Calculated properties

WC predicts that a two-dimensional structure of WTe2 (+2% in-plane biaxial strain) has a lowest optical-branch frequency at the BZ center (negative for an imaginary mode) of 118.8 cm^-1.
PBEsol gives PbSiGe2 (No. 25) a lowest optical-branch frequency at the BZ center (negative for an imaginary mode) of 51.16 cm^-1.
WC predicts that AuZn3 (No. 187) has a lowest optical-branch frequency at the BZ center (negative for an imaginary mode) of 63.54 cm^-1.
GFN1-xTB (tight binding) gives SiGe3 (P-6m2) (+1% uniaxial strain along [1-100]) a lowest optical-branch frequency at the BZ center (negative for an imaginary mode) of 44.12 cm^-1.